At the PBEsol level, Ba2AgAs (space group Fm-3m) shows a ΔEf of -0.72 eV per atom.
According to rSCAN, Cd3ZnTe4 (space group Amm2) (remark: doubtful: it includes the strain energy of another functional's geometry) has a ΔEf of -0.55 eV per atom.
According to r2SCAN, Zn2GeSiSb3As (space group P1) has a ΔEf of -0.08 eV per atom.
According to PBEsol, Cu2NiO2 (space group R-3m) has a ΔEf of -0.42 eV per atom.
According to BEEF-vdW, MgZn2Se3 (space group P3m1) has a ΔEf of -0.90 eV per atom.
According to PBEsol, BaAu2Si2 (space group I4/mmm) has a ΔEf of -0.52 eV per atom.
According to r2SCAN, NbVNi2 (space group Imma) has a ΔEf of -0.11 eV per atom.
At the PET-OMat-S (machine-learned potential) level, Sc6HfZrCu4 (space group I4/mmm) shows a ΔEf of -0.17 eV per atom.